First-principles data

r2SCAN+rVV10 run on tetragonal Fr2RbNbTe4 (I-42m) finished: average QTAIM charge of Fr = 0.77 e, average QTAIM charge of Rb = 0.80 e, average QTAIM charge of Nb = 1.39 e, average QTAIM charge of Te = -0.94 e
r2SCAN+U run on orthorhombic Cr2TiO5 (Cmcm) finished: 3d-projected electron count per Cr site in the occupied bands = 4.1, mean energy of the filled chromium 3d states measured from the valence band edge = -2.83 eV, 3d-projected electron count per Ti site in the occupied bands = 1.9, mean energy of the filled titanium 3d states measured from the valence band edge = -4.83 eV, 2p-projected electron count per O site in the occupied bands = 5.0, mean energy of the filled oxygen 2p states measured from the valence band edge = -4.29 eV
r2SCAN meta-GGA run on orthorhombic Ca6Au5Zn (Immm) finished: interband part of Im ε(ω) at a photon energy of 0.5 eV = 29, interband part of Im ε(ω) at a photon energy of 0.75 eV = 8.8, interband part of Im ε(ω) at a photon energy of 1 eV = 5.0, interband part of Im ε(ω) at a photon energy of 1.25 eV = 3.8, interband part of Im ε(ω) at a photon energy of 1.5 eV = 3.3, interband part of Im ε(ω) at a photon energy of 2 eV = 3.2
r2SCAN meta-GGA run on orthorhombic La4Rh3Pt (Pmm2) finished: real permittivity ε′ at 633 nm = 2.8, imaginary relative permittivity (2nk) at 633 nm = 25